Relaxed structures from a DFT study of Si on C's site at the Si core of the basal 30° Shockley partial in SiC (P63mc)

They can include metastable forms and reference structures, such as a clean host or a free molecule. Learned potentials proposed many of the starting structures, and made any amorphous part.

The defect in the dipole's cell (C447Si449, charge -2), relaxed in r2SCAN:
896
Lattice="19.1785 -20.1684 -0.681 18.2296 20.1684 0.7312 0 0 12.3107" pbc="T T T"
Si 11.866 0.265 0.043
Si 20.805 -2.198 0.132
C 15.392 -0.331 0.085
C 17.275 -17.956 0.193
Si 20.838 -17.334 0.194
C 20.893 -5.353 0.241
Si 19.101 -4.729 0.228
C 19.042 -2.834 0.158
C 24.36 -2.803 0.215
Si 15.486 -2.219 0.192
C 15.557 -15.431 0.291
C 20.892 -15.443 0.252
Si 19.118 -14.813 0.264
C 19.147 -12.914 0.3
C 24.506 -12.931 0.321
Si 15.592 -12.29 0.333
Si 20.93 -12.294 0.299
C 15.595 -10.403 0.328
C 20.934 -10.399 0.305
Si 17.372 -9.774 0.305
Si 22.715 -9.768 0.325
C 17.361 -7.879 0.284
C 22.705 -7.863 0.316
Si 15.582 -7.262 0.299
Si 20.917 -7.246 0.283
C 15.56 -5.376 0.271
Si 13.78 -4.756 0.311
Si 24.468 -4.704 0.281
C 13.739 -2.864 0.275
Si 10.248 -2.317 0.334
C 13.812 -12.9 0.371
C 10.259 -10.39 0.429
C 26.289 -10.413 0.387
Si 12.04 -9.775 0.378
C 12.034 -7.892 0.356
Si 10.254 -7.285 0.417
Si 26.276 -7.253 0.407
C 10.25 -5.414 0.42
C 26.265 -5.36 0.384
Si 26.088 -2.073 0.378
Si 28.074 -9.783 0.454
C 28.07 -7.875 0.48
Si 8.479 -4.785 0.494
C 8.487 -2.908 0.532
C 31.689 -5.359 0.602
Si 29.914 -4.711 0.55
Si 5 -2.22 0.647
Si 8.664 0.249 0.588
C 3.224 -2.847 0.663
C 30.024 -2.807 0.665
Si 31.812 -2.188 0.726
C 5.077 -0.329 0.744
Si 3.328 0.315 0.773
Si 35.432 0.326 0.841
C 31.909 -0.292 0.855
Si 30.185 0.381 0.938
C 3.429 2.201 0.87
Si 7.05 2.784 0.933
C 8.849 2.114 0.984
C 30.217 2.266 1.04
Si 33.747 2.848 0.966
C 7.093 4.682 0.997
Si 5.304 5.332 0.966
Si 7.114 7.851 1.046
Si 28.488 2.976 1.146
Si 10.697 5.292 1.122
Si 32.025 5.376 1.075
C 10.694 7.207 1.128
C 28.493 4.832 1.166
Si 26.715 5.423 1.242
C 26.712 7.3 1.234
Si 12.475 7.846 1.209
Si 28.493 7.905 1.176
C 12.471 9.744 1.22
Si 24.929 10.4 1.228
C 24.93 12.28 1.222
Si 12.483 12.914 1.249
C 24.985 2.279 1.323
Si 12.521 2.784 1.349
C 12.498 4.682 1.257
C 23.177 4.762 1.322
Si 16.075 5.348 1.326
Si 21.402 5.377 1.341
C 16.054 7.244 1.284
C 21.384 7.268 1.31
Si 17.829 7.876 1.304
Si 23.156 7.898 1.285
C 17.821 9.764 1.292
C 23.151 9.777 1.265
Si 14.253 10.385 1.262
Si 19.599 10.4 1.292
C 14.262 12.285 1.283
C 19.607 12.291 1.298
Si 17.832 12.915 1.307
Si 23.16 12.909 1.268
C 17.86 14.802 1.34
C 23.177 14.79 1.299
Si 16.09 15.438 1.341
Si 21.413 15.431 1.335
Si 25.057 0.391 1.446
C 14.338 2.189 1.417
C 19.7 2.218 1.424
Si 17.913 2.838 1.423
Si 23.214 2.878 1.372
C 17.864 4.727 1.356
C 16.145 17.332 1.405
Si 17.933 17.966 1.418
C 23.331 -0.287 1.527
Si 19.798 0.323 1.531
C 18.011 19.858 1.495
C 18.052 -0.321 1.572
Si 14.448 0.298 1.597
C 19.935 -17.959 1.719
Si 18.172 -17.328 1.741
C 16.387 -2.847 1.731
C 21.698 -2.822 1.705
Si 18.141 -2.21 1.685
Si 23.456 -2.177 1.706
C 12.661 -0.353 1.691
C 18.221 -15.438 1.798
Si 16.453 -14.808 1.83
Si 21.796 -14.821 1.8
C 21.824 -12.919 1.837
Si 18.258 -12.293 1.843
C 18.262 -10.402 1.843
Si 20.04 -9.771 1.84
C 14.694 -7.881 1.847
C 20.029 -7.873 1.823
Si 18.246 -7.254 1.816
C 18.222 -5.365 1.779
C 23.575 -5.34 1.82
Si 16.438 -4.74 1.792
Si 21.774 -4.719 1.777
Si 12.826 -2.234 1.806
C 16.478 -12.912 1.864
Si 12.931 -12.275 1.92
Si 23.609 -12.302 1.857
C 12.93 -10.396 1.909
C 23.609 -10.404 1.871
Si 14.705 -9.772 1.87
Si 25.392 -9.777 1.92
C 25.38 -7.872 1.93
Si 12.914 -7.267 1.883
Si 23.594 -7.238 1.862
C 12.893 -5.38 1.866
Si 11.113 -4.758 1.942
Si 27.189 -4.664 1.907
C 11.066 -2.833 1.948
C 27.206 -2.727 1.871
Si 9.367 -9.774 1.976
C 9.363 -7.899 1.961
Si 7.591 -7.276 2.021
Si 28.967 -7.229 2.034
C 7.599 -5.402 2.043
C 28.979 -5.318 2.054
Si 5.84 -4.75 2.103
Si 7.665 -2.258 2.114
Si 32.595 -4.725 2.167
C 5.878 -2.858 2.16
Si 2.353 -2.206 2.214
Si 29.066 -2.15 2.162
C 7.827 -0.369 2.191
C 32.669 -2.829 2.253
Si 34.456 -2.198 2.279
C 2.425 -0.315 2.29
Si 0.673 0.323 2.315
Si 6.025 0.289 2.272
C 34.537 -0.305 2.373
Si 32.783 0.338 2.416
Si 27.642 0.551 2.351
C 6.128 2.173 2.44
Si 4.345 2.818 2.426
C 29.286 -0.282 2.464
C 32.854 2.224 2.504
C 4.398 4.711 2.489
Si 9.78 2.725 2.613
Si 31.105 2.873 2.578
C 9.793 4.643 2.626
C 31.132 4.759 2.623
Si 8.001 5.304 2.561
C 8.013 7.217 2.59
C 27.617 2.373 2.706
Si 29.377 5.42 2.698
C 29.382 7.298 2.708
Si 9.796 7.842 2.658
C 9.791 9.748 2.683
Si 11.572 10.387 2.747
Si 25.851 2.931 2.827
C 25.829 4.801 2.8
Si 13.394 5.326 2.799
Si 24.055 5.401 2.845
C 13.378 7.227 2.763
C 24.045 7.286 2.822
Si 15.156 7.864 2.812
Si 20.494 7.886 2.846
Si 25.822 7.905 2.778
C 15.148 9.756 2.808
C 20.488 9.771 2.829
C 25.817 9.779 2.759
Si 16.929 10.393 2.829
Si 22.264 10.404 2.809
C 11.573 12.296 2.773
C 16.937 12.288 2.842
C 22.27 12.29 2.809
Si 15.159 12.913 2.831
Si 20.498 12.916 2.838
C 11.607 2.134 2.89
C 22.346 2.237 2.928
Si 15.235 2.823 2.945
Si 20.569 2.852 2.949
C 15.19 4.712 2.865
C 20.524 4.74 2.892
Si 18.743 5.362 2.889
C 18.722 7.256 2.85
C 15.189 14.803 2.865
C 20.521 14.8 2.869
Si 18.755 15.436 2.888
C 18.803 17.328 2.946
C 26.05 -0.241 2.986
Si 22.432 0.344 3.044
C 17.033 2.206 2.97
C 15.398 -0.335 3.128
C 20.687 -0.308 3.091
Si 17.142 0.311 3.085
C 19.034 -2.834 3.242
Si 20.792 -2.197 3.217
C 17.276 -17.955 3.272
Si 20.84 -17.334 3.27
C 20.893 -15.443 3.329
Si 19.119 -14.813 3.342
C 15.56 -5.377 3.345
C 20.888 -5.356 3.32
Si 19.097 -4.73 3.308
C 13.739 -2.869 3.331
C 24.437 -2.786 3.262
Si 15.485 -2.223 3.257
Si 26.233 -2.116 3.306
Si 11.789 0.255 3.292
C 15.559 -15.431 3.369
C 13.813 -12.9 3.45
C 19.147 -12.914 3.377
C 24.505 -12.928 3.398
Si 15.593 -12.289 3.409
Si 20.93 -12.295 3.376
C 15.595 -10.403 3.403
C 20.933 -10.4 3.383
Si 17.371 -9.774 3.382
Si 22.713 -9.77 3.403
C 12.034 -7.892 3.433
C 17.361 -7.88 3.36
C 22.7 -7.867 3.395
Si 15.582 -7.262 3.376
Si 20.914 -7.248 3.362
C 26.277 -5.307 3.435
Si 13.781 -4.759 3.383
Si 24.474 -4.693 3.354
C 10.259 -10.387 3.507
C 26.292 -10.412 3.465
Si 12.04 -9.774 3.454
Si 28.072 -9.773 3.53
Si 10.254 -7.287 3.485
Si 26.282 -7.22 3.47
C 10.248 -5.417 3.49
C 28.067 -7.858 3.555
Si 8.477 -4.791 3.582
Si 29.898 -4.698 3.632
C 8.475 -2.919 3.643
Si 10.228 -2.316 3.595
C 31.677 -5.351 3.679
C 3.226 -2.846 3.735
C 29.945 -2.801 3.708
Si 5.003 -2.219 3.716
Si 31.762 -2.183 3.786
C 5.085 -0.328 3.787
Si 3.332 0.315 3.83
Si 8.592 0.263 3.836
C 31.869 -0.291 3.942
Si 35.434 0.327 3.921
C 3.431 2.201 3.945
Si 30.113 0.359 4.016
Si 7.035 2.801 4.019
Si 33.749 2.849 4.045
Si 5.302 5.337 4.044
C 8.814 2.137 4.08
C 30.208 2.246 4.115
C 7.085 4.693 4.076
Si 7.115 7.852 4.124
C 10.218 -0.507 4.156
Si 28.478 2.932 4.23
C 28.488 4.807 4.246
Si 10.699 5.293 4.197
Si 32.027 5.377 4.154
C 10.695 7.208 4.205
C 12.504 4.687 4.328
Si 26.717 5.422 4.319
C 26.714 7.3 4.311
Si 12.475 7.85 4.286
Si 28.493 7.908 4.254
C 12.468 9.751 4.295
C 23.151 9.778 4.343
Si 14.251 10.389 4.339
Si 24.929 10.401 4.305
C 24.931 12.282 4.298
Si 12.475 12.922 4.327
Si 23.161 12.91 4.344
C 24.991 2.271 4.385
Si 12.534 2.794 4.42
Si 23.218 2.873 4.443
C 17.861 4.726 4.435
C 23.179 4.76 4.398
Si 16.074 5.347 4.404
Si 21.403 5.376 4.418
C 16.053 7.244 4.362
C 21.385 7.267 4.387
Si 17.828 7.876 4.382
Si 23.156 7.899 4.362
C 17.82 9.764 4.37
Si 19.599 10.4 4.37
C 14.256 12.289 4.36
C 19.607 12.291 4.376
Si 17.832 12.915 4.386
C 17.86 14.802 4.418
C 23.177 14.791 4.372
Si 16.09 15.438 4.42
Si 21.414 15.432 4.41
Si 25.105 0.38 4.487
C 14.355 2.19 4.489
C 19.694 2.219 4.502
Si 17.908 2.837 4.501
C 16.15 17.331 4.486
Si 17.935 17.966 4.498
C 23.352 -0.283 4.579
Si 19.783 0.323 4.609
C 18.012 19.858 4.576
C 12.845 -0.369 4.748
C 18.03 -0.319 4.652
Si 14.533 0.297 4.66
C 19.939 -17.96 4.797
Si 18.174 -17.329 4.818
Si 21.777 -4.718 4.849
C 16.372 -2.844 4.81
C 21.719 -2.819 4.767
Si 18.128 -2.209 4.763
Si 23.49 -2.171 4.755
C 18.222 -15.438 4.875
Si 16.454 -14.807 4.908
Si 21.793 -14.816 4.879
C 16.477 -12.911 4.941
C 21.823 -12.916 4.914
Si 18.258 -12.293 4.92
Si 23.61 -12.301 4.935
C 18.26 -10.402 4.921
C 23.611 -10.401 4.948
Si 14.71 -9.778 4.947
Si 20.039 -9.772 4.918
C 14.705 -7.893 4.924
C 20.025 -7.874 4.901
Si 18.243 -7.255 4.894
Si 23.594 -7.236 4.934
C 12.927 -5.419 4.944
C 18.216 -5.366 4.857
C 23.575 -5.339 4.889
Si 16.431 -4.739 4.87
C 27.196 -2.732 4.886
Si 12.871 -2.262 4.88
Si 12.931 -12.274 4.997
C 12.931 -10.395 4.987
Si 25.394 -9.768 4.992
C 9.366 -7.89 5.04
C 25.385 -7.855 4.995
Si 12.93 -7.287 4.961
Si 11.153 -4.838 5.016
Si 27.185 -4.661 4.98
C 11.166 -3.009 5.018
Si 9.368 -9.77 5.054
Si 7.59 -7.277 5.1
Si 28.965 -7.225 5.114
C 7.592 -5.406 5.124
C 28.973 -5.32 5.134
Si 5.83 -4.755 5.181
Si 32.588 -4.723 5.242
C 5.846 -2.871 5.24
Si 7.603 -2.25 5.196
Si 29.025 -2.145 5.234
C 32.646 -2.828 5.312
Si 2.362 -2.206 5.291
Si 34.445 -2.198 5.347
C 7.616 -0.36 5.291
C 2.444 -0.315 5.367
C 34.534 -0.306 5.445
Si 0.682 0.322 5.392
Si 5.929 0.305 5.363
C 29.163 -0.26 5.524
Si 32.781 0.336 5.479
C 6.104 2.187 5.52
Si 4.335 2.829 5.506
C 32.852 2.223 5.578
Si 31.102 2.866 5.646
C 4.392 4.719 5.567
Si 8.004 5.304 5.637
Si 9.798 2.739 5.682
C 9.799 4.65 5.702
C 31.131 4.755 5.696
C 8.014 7.216 5.668
Si 9.796 7.844 5.734
C 27.587 2.379 5.778
Si 29.378 5.421 5.766
C 13.376 7.227 5.841
C 29.382 7.299 5.782
C 9.79 9.753 5.759
C 25.818 9.781 5.836
Si 11.571 10.391 5.824
C 10.243 -0.516 5.895
C 11.638 2.152 5.949
Si 25.835 2.942 5.892
C 15.188 4.712 5.946
C 25.822 4.808 5.875
Si 13.392 5.324 5.879
Si 24.051 5.406 5.921
C 18.722 7.256 5.927
C 24.044 7.289 5.899
Si 15.155 7.864 5.889
Si 20.495 7.886 5.923
Si 25.821 7.907 5.855
C 15.146 9.757 5.884
C 20.488 9.771 5.907
Si 16.927 10.394 5.906
Si 22.265 10.404 5.887
C 11.57 12.299 5.851
C 16.935 12.289 5.919
C 22.271 12.291 5.887
Si 15.156 12.915 5.908
Si 20.499 12.916 5.915
C 15.184 14.806 5.942
C 20.524 14.8 5.946
C 25.938 -0.275 6.03
C 22.348 2.237 6
Si 15.231 2.822 6.026
Si 20.57 2.851 6.025
C 20.525 4.739 5.969
Si 18.744 5.362 5.965
Si 18.757 15.437 5.965
C 18.81 17.329 6.023
Si 22.437 0.342 6.101
Si 27.587 0.559 6.135
C 17.03 2.207 6.053
C 15.39 -0.331 6.24
C 20.69 -0.309 6.157
Si 11.866 0.265 6.198
Si 17.138 0.312 6.184
C 17.275 -17.955 6.348
Si 20.839 -17.333 6.35
C 19.035 -2.835 6.309
C 24.417 -2.799 6.327
Si 15.485 -2.219 6.348
Si 20.794 -2.199 6.279
Si 26.2 -2.136 6.312
C 15.558 -15.431 6.445
C 20.892 -15.442 6.407
Si 19.119 -14.813 6.42
C 17.361 -7.88 6.44
Si 20.914 -7.248 6.436
C 15.56 -5.376 6.427
C 20.888 -5.357 6.393
Si 19.098 -4.73 6.382
Si 24.465 -4.7 6.427
C 13.738 -2.864 6.431
C 13.812 -12.9 6.526
C 19.147 -12.914 6.455
C 24.507 -12.931 6.476
Si 15.592 -12.289 6.488
Si 20.93 -12.295 6.454
C 15.595 -10.402 6.484
C 20.932 -10.401 6.46
C 26.291 -10.413 6.538
Si 12.039 -9.774 6.533
Si 17.371 -9.774 6.46
Si 22.713 -9.77 6.479
C 12.034 -7.892 6.512
C 22.7 -7.867 6.468
Si 15.582 -7.262 6.454
Si 26.279 -7.221 6.543
C 26.272 -5.308 6.507
Si 13.78 -4.757 6.467
Si 10.249 -2.317 6.49
C 10.259 -10.39 6.584
Si 28.072 -9.772 6.607
C 28.066 -7.857 6.634
Si 10.254 -7.285 6.572
C 10.25 -5.414 6.576
Si 8.48 -4.785 6.649
Si 29.896 -4.694 6.707
C 8.487 -2.908 6.688
Si 8.665 0.249 6.743
C 31.676 -5.35 6.757
C 3.225 -2.847 6.819
C 29.944 -2.798 6.772
Si 5.001 -2.22 6.803
Si 31.764 -2.189 6.853
C 5.077 -0.329 6.899
Si 3.329 0.315 6.928
C 31.882 -0.295 7.001
Si 35.431 0.327 6.993
C 3.429 2.202 7.026
Si 30.143 0.349 7.077
C 8.849 2.114 7.139
Si 7.05 2.784 7.088
Si 33.747 2.849 7.119
Si 5.305 5.332 7.121
C 30.202 2.246 7.185
C 7.093 4.683 7.152
Si 32.026 5.376 7.229
Si 7.116 7.852 7.199
Si 28.482 2.976 7.297
C 28.492 4.832 7.32
Si 10.697 5.292 7.277
C 10.694 7.208 7.282
Si 28.493 7.904 7.331
C 12.498 4.682 7.412
Si 26.713 5.423 7.396
C 16.054 7.245 7.439
C 26.711 7.301 7.389
Si 12.474 7.851 7.363
Si 23.155 7.899 7.44
C 12.467 9.752 7.372
C 17.821 9.764 7.447
C 23.151 9.778 7.421
Si 14.251 10.389 7.417
Si 19.599 10.4 7.447
Si 24.929 10.4 7.383
C 14.255 12.29 7.437
C 24.93 12.28 7.377
Si 12.474 12.924 7.405
Si 23.161 12.909 7.424
C 24.982 2.28 7.453
Si 12.52 2.784 7.504
Si 23.212 2.879 7.519
C 17.864 4.727 7.512
C 23.176 4.763 7.475
Si 16.076 5.348 7.481
Si 21.401 5.377 7.496
C 21.384 7.268 7.465
Si 17.829 7.876 7.459
C 19.607 12.291 7.453
Si 17.832 12.915 7.462
C 17.859 14.802 7.494
C 23.177 14.79 7.454
Si 16.09 15.438 7.494
Si 21.414 15.431 7.49
Si 25.038 0.394 7.55
C 14.338 2.189 7.573
C 19.7 2.218 7.579
Si 17.913 2.838 7.578
C 16.149 17.332 7.553
Si 17.935 17.967 7.57
C 18.01 19.859 7.649
C 18.052 -0.321 7.727
C 23.318 -0.29 7.661
Si 19.797 0.323 7.685
C 21.695 -2.825 7.834
Si 18.141 -2.21 7.839
Si 23.451 -2.181 7.812
C 12.661 -0.353 7.847
Si 14.448 0.298 7.753
C 19.935 -17.959 7.874
Si 18.172 -17.328 7.895
C 18.222 -5.365 7.935
Si 16.438 -4.74 7.947
Si 21.772 -4.722 7.924
C 16.387 -2.847 7.887
C 27.186 -2.717 7.889
C 18.221 -15.438 7.953
Si 16.453 -14.807 7.985
Si 21.795 -14.821 7.956
C 16.478 -12.912 8.019
C 21.823 -12.92 7.992
Si 18.258 -12.293 7.998
Si 23.608 -12.303 8.012
C 18.262 -10.402 7.998
C 23.607 -10.406 8.025
Si 14.705 -9.772 8.025
Si 20.04 -9.771 7.996
C 14.694 -7.881 8.003
C 20.029 -7.873 7.979
Si 12.914 -7.267 8.039
Si 18.246 -7.255 7.971
Si 23.592 -7.241 8.009
C 12.893 -5.38 8.022
C 23.572 -5.344 7.964
Si 12.826 -2.234 7.962
Si 12.93 -12.276 8.075
C 12.93 -10.396 8.065
Si 9.367 -9.774 8.131
Si 25.39 -9.779 8.063
C 9.363 -7.899 8.117
C 25.377 -7.878 8.059
Si 11.113 -4.758 8.098
Si 27.177 -4.659 8.052
C 11.066 -2.833 8.104
Si 7.591 -7.276 8.176
Si 28.964 -7.224 8.193
C 7.599 -5.402 8.199
C 28.972 -5.31 8.215
Si 5.84 -4.75 8.258
Si 32.594 -4.724 8.317
C 5.878 -2.858 8.316
Si 7.666 -2.258 8.269
Si 29.053 -2.15 8.316
C 7.827 -0.369 8.346
C 32.667 -2.828 8.375
Si 2.354 -2.206 8.369
Si 34.455 -2.198 8.417
C 2.425 -0.315 8.445
Si 6.026 0.289 8.427
C 34.532 -0.305 8.521
Si 0.673 0.323 8.469
Si 27.624 0.561 8.49
C 29.264 -0.284 8.631
Si 32.776 0.338 8.559
C 6.128 2.173 8.595
Si 4.345 2.818 8.582
C 4.398 4.711 8.644
C 32.85 2.225 8.653
Si 31.101 2.872 8.72
Si 8.001 5.304 8.716
C 8.013 7.217 8.745
Si 9.78 2.725 8.768
C 9.793 4.643 8.78
C 31.131 4.759 8.771
Si 9.795 7.843 8.811
C 9.791 9.749 8.834
C 27.613 2.375 8.859
Si 29.375 5.419 8.852
C 13.379 7.227 8.916
C 29.381 7.297 8.863
Si 25.821 7.904 8.934
C 25.817 9.778 8.915
Si 11.571 10.389 8.902
C 11.571 12.299 8.929
C 11.607 2.134 9.045
Si 25.845 2.924 8.975
C 15.191 4.712 9.02
C 20.525 4.739 9.047
C 25.825 4.796 8.952
Si 13.395 5.326 8.953
Si 18.744 5.361 9.044
Si 24.054 5.4 8.999
C 18.722 7.255 9.005
C 24.044 7.285 8.977
Si 15.156 7.864 8.966
Si 20.494 7.886 9.001
C 15.148 9.756 8.961
C 20.488 9.771 8.984
Si 16.929 10.393 8.983
Si 22.264 10.404 8.964
C 16.937 12.289 8.996
C 22.27 12.29 8.965
Si 15.159 12.914 8.985
Si 20.498 12.916 8.993
C 15.188 14.804 9.018
C 20.521 14.8 9.024
Si 18.755 15.436 9.042
C 25.991 -0.176 9.078
C 17.034 2.206 9.126
C 22.351 2.236 9.081
Si 15.235 2.823 9.101
Si 20.572 2.85 9.104
C 18.803 17.328 9.1
Si 26.09 -2.025 9.213
C 20.69 -0.31 9.243
Si 17.144 0.311 9.241
Si 22.435 0.34 9.192
C 15.4 -0.335 9.284
C 17.275 -17.955 9.425
Si 20.839 -17.334 9.425
C 19.04 -2.834 9.393
C 24.375 -2.79 9.367
Si 15.487 -2.223 9.413
Si 20.801 -2.199 9.364
Si 11.789 0.255 9.447
C 15.558 -15.431 9.523
C 20.892 -15.443 9.485
Si 19.119 -14.813 9.497
C 19.147 -12.914 9.533
Si 20.93 -12.295 9.531
C 20.933 -10.4 9.538
Si 17.372 -9.774 9.537
C 17.362 -7.88 9.516
C 22.704 -7.866 9.548
Si 15.583 -7.262 9.531
Si 20.917 -7.247 9.516
C 15.561 -5.377 9.501
C 20.892 -5.354 9.474
Si 13.781 -4.759 9.539
Si 19.1 -4.73 9.462
Si 24.471 -4.702 9.496
C 13.74 -2.869 9.487
C 13.813 -12.9 9.604
C 24.504 -12.929 9.554
Si 15.592 -12.289 9.564
C 15.595 -10.403 9.559
C 26.289 -10.413 9.616
Si 12.039 -9.775 9.609
Si 22.715 -9.77 9.558
C 12.034 -7.893 9.589
Si 10.254 -7.287 9.64
Si 26.271 -7.258 9.602
C 10.248 -5.417 9.646
C 26.258 -5.372 9.555
C 10.258 -10.389 9.662
Si 28.073 -9.782 9.683
C 28.068 -7.873 9.709
Si 8.477 -4.791 9.738
C 31.687 -5.358 9.834
Si 29.91 -4.706 9.793
C 8.475 -2.919 9.798
C 30.015 -2.803 9.841
Si 10.228 -2.316 9.751
C 3.224 -2.846 9.89
Si 5.002 -2.219 9.872
Si 31.801 -2.185 9.917
C 5.085 -0.328 9.942
Si 3.331 0.315 9.986
Si 8.592 0.263 9.991
C 31.879 -0.289 10.09
Si 35.433 0.327 10.071
C 3.431 2.201 10.1
Si 30.13 0.384 10.163
C 8.814 2.137 10.236
Si 7.035 2.801 10.174
Si 33.747 2.849 10.196
C 7.085 4.693 10.231
Si 5.301 5.336 10.2
C 10.218 -0.507 10.312
C 30.213 2.262 10.261
Si 32.026 5.376 10.306
Si 7.114 7.851 10.278
Si 28.477 2.931 10.385
C 28.486 4.806 10.401
Si 10.698 5.293 10.351
C 10.695 7.207 10.358
Si 12.475 7.846 10.439
Si 28.492 7.906 10.409
C 12.471 9.745 10.446
C 24.993 2.272 10.544
C 12.504 4.686 10.483
Si 26.715 5.416 10.474
C 16.053 7.243 10.517
C 21.385 7.267 10.542
C 26.712 7.297 10.466
Si 17.828 7.875 10.537
Si 23.156 7.898 10.517
C 17.821 9.764 10.525
C 23.151 9.777 10.498
Si 14.253 10.386 10.494
Si 19.599 10.4 10.525
Si 24.929 10.401 10.46
C 14.261 12.285 10.513
C 19.607 12.291 10.531
C 24.931 12.282 10.454
Si 12.482 12.916 10.483
Si 17.832 12.915 10.54
Si 23.161 12.91 10.499
C 23.177 14.791 10.527
Si 25.097 0.382 10.646
C 14.355 2.19 10.645
Si 12.534 2.794 10.575
Si 23.22 2.872 10.599
C 17.863 4.725 10.59
C 23.179 4.759 10.554
Si 16.074 5.346 10.559
Si 21.403 5.375 10.574
C 17.86 14.802 10.572
Si 16.09 15.438 10.572
Si 21.413 15.432 10.566
C 16.146 17.332 10.633
Si 17.933 17.966 10.65
C 23.351 -0.285 10.735
C 19.699 2.217 10.658
Si 17.911 2.836 10.657
C 18.011 19.858 10.728
C 18.036 -0.32 10.808
Si 14.533 0.297 10.815
Si 19.79 0.321 10.766
C 21.72 -2.819 10.922
Si 18.136 -2.209 10.918
Si 23.49 -2.171 10.909
C 12.846 -0.369 10.903
C 19.938 -17.96 10.952
Si 18.172 -17.329 10.973
C 18.221 -15.439 11.031
Si 21.792 -14.817 11.034
Si 18.245 -7.254 11.049
C 18.219 -5.364 11.013
C 23.581 -5.333 11.045
Si 16.433 -4.738 11.026
Si 21.78 -4.716 11.005
C 16.378 -2.843 10.966
Si 27.234 -2.686 10.985
Si 12.871 -2.261 11.035
Si 16.453 -14.808 11.063
C 16.477 -12.911 11.097
C 21.822 -12.917 11.07
Si 18.258 -12.293 11.076
Si 23.609 -12.302 11.09
C 12.931 -10.395 11.142
C 18.261 -10.401 11.076
C 23.61 -10.403 11.104
Si 14.71 -9.778 11.103
Si 20.04 -9.771 11.074
Si 25.393 -9.775 11.148
C 14.705 -7.894 11.08
C 20.029 -7.872 11.057
Si 12.93 -7.287 11.116
Si 23.598 -7.236 11.09
C 12.927 -5.42 11.099
Si 27.198 -4.887 11.136
Si 12.931 -12.275 11.152
Si 9.368 -9.771 11.209
C 9.366 -7.891 11.195
C 25.385 -7.866 11.151
Si 11.153 -4.838 11.172
C 11.166 -3.009 11.173
Si 7.59 -7.277 11.255
Si 28.992 -7.272 11.27
C 7.591 -5.406 11.279
C 29.02 -5.394 11.293
Si 5.83 -4.755 11.337
Si 32.596 -4.725 11.396
C 5.845 -2.871 11.395
Si 2.36 -2.206 11.447
Si 7.602 -2.25 11.351
Si 29.285 -2.057 11.444
C 7.616 -0.36 11.446
C 32.66 -2.827 11.467
Si 34.453 -2.198 11.502
C 2.443 -0.315 11.522
Si 0.68 0.321 11.547
Si 5.929 0.305 11.519
C 34.54 -0.306 11.598
Si 32.79 0.338 11.633
C 29.244 -0.193 11.707
C 6.104 2.187 11.676
C 32.854 2.225 11.732
Si 4.335 2.829 11.661
C 4.392 4.718 11.722
Si 9.798 2.739 11.837
Si 31.106 2.874 11.8
Si 8.003 5.304 11.792
C 8.013 7.216 11.823
C 27.595 2.371 11.939
C 9.799 4.65 11.857
C 31.132 4.76 11.85
Si 29.377 5.421 11.921
C 29.382 7.299 11.937
Si 9.796 7.84 11.889
C 9.793 9.746 11.914
C 25.823 4.801 12.034
Si 13.392 5.323 12.034
C 13.377 7.225 11.996
Si 15.155 7.862 12.044
Si 25.821 7.905 12.011
C 15.147 9.755 12.039
C 25.818 9.78 11.992
Si 11.581 10.375 11.98
Si 22.265 10.404 12.042
C 11.591 12.271 12.007
C 22.271 12.291 12.042
C 10.243 -0.516 12.05
C 11.638 2.152 12.104
Si 25.839 2.931 12.057
C 15.189 4.711 12.101
C 20.526 4.738 12.124
Si 18.744 5.361 12.121
Si 24.052 5.403 12.078
C 18.722 7.255 12.083
C 24.044 7.287 12.055
Si 20.495 7.886 12.079
C 20.488 9.771 12.062
Si 16.928 10.393 12.061
C 16.937 12.288 12.074
Si 15.159 12.913 12.063
Si 20.499 12.916 12.07
C 15.19 14.803 12.097
C 20.523 14.801 12.102
Si 18.756 15.437 12.12
C 25.926 -0.23 12.219
C 17.031 2.206 12.208
C 22.355 2.235 12.16
Si 15.232 2.822 12.181
Si 20.574 2.85 12.181
C 18.806 17.329 12.178
C 20.699 -0.309 12.318
Si 17.14 0.312 12.339
Si 22.449 0.34 12.266
Si 27.607 0.55 12.308
